Calculations on MgTiIrGa (F-43m) with DFT (PBEsol) yield an incompressibility of 162 GPa. Calculations on CuLaZn₂ (R3m) with vdW-DF-C09 yield a density of electronic states g(E) within roughly 0.2 eV on either side of the Fermi level of 0.685 states/eV per atom and a Fermi-surface average of vF of 3.995 10⁵ m/s. Calculations on Ba₂O₅W (Pnma) (ε_[100] = +1.2%, uniaxial) with CHGNet 0.3.0+D3(BJ) (machine-learned potential) yield a strain energy per atom of 0.579 meV/atom and a uniaxial stress (tension positive) of 0.948 GPa. Calculations on PbSi₉ (Imm2) with DFT (PBEsol) yield a mean atomic volume of 22 Å^3/atom. Calculations on VWSi2C4 (P3m1) (on the lattice of HfWSi2C4) with HSE06 hybrid DFT yield a theoretical energy band gap of 0.0 eV. Calculations on Mg₄Se₂SnTe₃ (R3m) with PET-OMat-S (machine-learned potential) yield a mean atomic volume of 26 Å^3/atom. With r2SCAN meta-GGA, we obtain for Cs3RbAu2P2 (Pm) an effective mass of electrons of 0.42 m₀. Calculations on ordered ZrS₀.₅Se₀.₅Te (P3m1) (lattice fixed to that of Mo₂SSeTe₂) with rVV10 (remark: without LO-TO splitting) yield a maximum zone-center phonon frequency (no LO-TO splitting) of 357 cm⁻¹. Calculations on Cs4BeAs2 (R-3m) with r2SCAN0 yield a theoretical energy band gap of 2.3 eV. With HSE06 hybrid DFT, we obtain for ordered Mg₀.₂Zn₀.₈Se₀.₆Te₀.₄ (Cm) a theoretical energy band gap of 2.2 eV. Calculations on Mg₂Pb₂S₅Sn (R3m) (ε_[0001] = -2.4%, uniaxial) with DFT (PBEsol) yield a mean atomic volume of 22 Å^3/atom. Calculations on BSe (Fmm2) with DD-r2SCANH yield a theoretical energy band gap of 3.0 eV. With r2SCAN meta-GGA, we obtain for ScGaN2 (Cm) (-1% uniaxial strain along [010]) a mean atomic volume of 12 Å^3/atom. With GFN1-xTB (tight binding), we obtain for ordered Ga₀.₂In₀.₈P₀.₄As₀.₆ (I4̄m2) (remark: without LO-TO splitting) a maximum zone-center phonon frequency (no LO-TO splitting) of 350 cm⁻¹. Calculations on V2S3Te (P3m1) with HSE12s yield a theoretical energy band gap of 0.0 eV. With DFT (PBEsol), we obtain for CsRbTe (P4/nmm) ((001) plane strained biaxially by +3%) a mean atomic volume of 55 Å^3/atom. With HSE12, we obtain for AlGaSeTe₃Zn (P1) an incompressibility of 35 GPa. Calculations on K2NiF4-type dibarium stannate ((001) plane strained biaxially by +1.6%) with rev-vdW-DF2 yield a strain energy per atom of 4.587 meV/atom and an average in-plane stress (σxx + σyy)/2 (tensile > 0) of 2.895 GPa. Calculations on Fe₂IrZn (P4/mmm) with SevenNet-0 (machine-learned potential) yield a mean atomic volume of 13 Å^3/atom. Calculations on AgGaSi₅ (P4/mmm) (lattice fixed to that of AgGaAl₅) with rev-vdW-DF2 yield a density of electronic states g(E) within roughly 0.2 eV on either side of the Fermi level of 0.405 states/eV per atom. With r2SCAN+SOC, we obtain for Cu₄HfHg (F4̄3m) a mean atomic volume of 14 Å^3/atom. Calculations on Y2Si2Se7 (C2/m) with DFT (PBEsol) yield an incompressibility of 40 GPa. Calculations on AuCuIn₄ (P4/mmm) with PET-OMAD-S (machine-learned potential) yield a mean atomic volume of 22 Å^3/atom. Calculations on MoV₃ (P4/mmm) with SevenNet-l3i5 (machine-learned potential) yield a lowest zone-centre optic mode frequency (negative when imaginary) of 117.4 cm⁻¹.